Computed values

GaBAs2 (11-20) surface in R3m, film 11.2 angstroms in thickness / PET-OMat-S (machine-learned potential) / E_surf 0.4 J m-2
α-WB in I41/amd, (110) surface, 4.4 Å film / SevenNet-0 (machine-learned potential) / E_surf 2.4 J m-2
BAlP2 (11-20) surface in R3m, film 7.0 angstroms in thickness / GGA-PBEsol / E_surf 0.8 J m-2
Ta2NbN3 (010) surface in Amm2, film 5.9 angstroms in thickness / r²SCAN (remark: doubtful: it includes the strain energy of another functional's geometry) / E_surf 3.3 J m-2
NiCuAl (11-20) surface in P3m1, film 5.4 angstroms in thickness / GGA-PBE / E_surf 1.4 J m-2
Co2NiAl (100) surface in I4/mmm, film 7.0 angstroms in thickness / EAM (force field) / E_surf 1.7 J m-2
SnS2 (001) surface in Fd-3m, film 5.3 angstroms in thickness / PET-OMat-S+D3(BJ) (machine-learned potential) / E_surf 0.5 J m-2
baddeleyite TiO2 (001) surface, film 5.0 angstroms in thickness / SevenNet-0 (machine-learned potential) / E_surf 0.5 J m-2; vs expt.: TiO2 (rutile, P42/mnm): mean surface energy = 2.2 J/m² (surface enthalpy)
bcc Fe in Im-3m, (001) surface, 10.1 Å film / EAM (force field) / E_surf 2.5 J m-2; vs expt.: Fe (Im-3m): mean surface energy = 2 J/m² (rounded value)
chalcopyrite CdSnAs2 (110) surface in I-42d, film 8.6 angstroms in thickness / GGA-PBE (remark: doubtful: it includes the strain energy of another functional's geometry) / E_surf 0.4 J m-2
WPb2 (0001) surface in P6222, film 12.6 angstroms in thickness / PET-MAD-S 1.6 (machine-learned potential) / E_surf 0.5 J m-2
TiTaCoAl3 (010) surface in Amm2, film 7.3 angstroms in thickness / LDA (remark: doubtful: it includes the strain energy of another functional's geometry) / E_surf 2.2 J m-2
Al2Cu (0001) surface in P-3m1, film 12.4 angstroms in thickness / GGA-PBE / E_surf 1.1 J m-2
TiAg3 (111) surface in Pm-3m, film 4.7 angstroms in thickness / PET-OMat-S (machine-learned potential) / E_surf 0.8 J m-2
Ag3Al4 (100) surface in C2/m, film 5.7 angstroms in thickness / EAM (force field) / E_surf 1.1 J m-2
NaZnP in P4/nmm, (100) surface, 12.0 Å film / PBE+D3 / E_surf 0.9 J m-2